At the HSE06 level, AgMg3GaTe5 (#4) shows a theoretical band gap of 2.02 eV.
According to QSGW, PbTiO4 (#29) has a theoretical band gap of 3.45 eV.
At the HSEsol level, K5AgPb3I12 (#6) shows a theoretical band gap of 3.31 eV.
At the HSE06 level, Cs2HfTe3 (Cmcm) shows a theoretical band gap of 1.59 eV.
At the r2SCAN level, ScAu2 (#139) shows a theoretical band gap of 0.00 eV.
According to HSE06, KAgSc2V4O14 (#4) has a theoretical band gap of 4.39 eV.
At the HSE06 level, Na2HgSiS4 (I-4) shows a theoretical band gap of 3.20 eV.
At the G0W0 with spin-orbit coupling level, AgMg3Pd(PO4)3 (#74) shows a theoretical band gap of 3.42 eV.
According to HSE06, CdBeS2 (#122) has a theoretical band gap of 3.55 eV.
According to HSE06, Mg2As2O7 (P21/c) has a theoretical band gap of 5.40 eV.
At the HSE06 with spin-orbit coupling level, Be3Hg2Si5As10 (#82) shows a theoretical band gap of 1.54 eV.
According to r2SCAN+rVV10, SrCaNi3 (#164) has a theoretical band gap of 0.00 eV.
At the HSE06 level, Ti3O3N2 (#15) shows a theoretical band gap of 1.99 eV.
At the HSE06 level, Sc23SnSe24S24 (#1) shows a theoretical band gap of 0.70 eV.
According to HSE06, Ca2IrAs (#38) has a theoretical band gap of 0.00 eV.
According to an optimally tuned hybrid with spin-orbit coupling, Ba3Sr3Be2O8 (P-6) has a theoretical band gap of 4.46 eV.